Calculated properties

formula & case & theory & remark & isotropic ³¹P hyperfine coupling constant [MHz] & ³¹P anisotropic hyperfine coupling constant b (A∥ = a + 2b) [MHz] \\
\hline
zinc-blende GaP & vacant P site (VP), charge 0, spin 1/2, about Cs symmetry, nucleus: P with 4 Ga at 2.35 to 2.37 Å, 2.35 Å from the atom with the most spin, mean of 2 alike & r2SCAN on HSE06 geometries & this charge is never the stable one; the isotropic part lacks core polarization & 83.4 & 12.1 \\